rVV10 gives AgNO2 (Imm2) (+2.4% uniaxial strain along [100], other dimensions held) (remark: without LO-TO splitting) an ω_max(Γ) of 1232 cm^-1.